| Formula | Case | Theory | Remark | Quadrupole coupling C_Q of ¹⁷O [MHz] | Field-gradient asymmetry η |
|---|---|---|---|---|---|
| amorphous In-Ga-Zn oxide (In:Ga:Zn = 3:2:1) | O atom (neighbours Ga at 1.82 Å (which has 4 O), Ga at 1.89 Å (4 O), In at 2.08 Å (5 O); 3.35 Å from the defect) at an O vacancy holding one H (charge +1; as H on metal; the missing O was bonded to 1 In and 2 Ga; nearest metals Ga at 1.7 Å, Ga at 2.1 Å, In at 2.5 Å, Ga at 3.0 Å and Zn at 3.6 Å) | HSE06 on r2SCAN geometries | such values missed their lab check; a learned potential made the glass | 5.49 | 0.06 |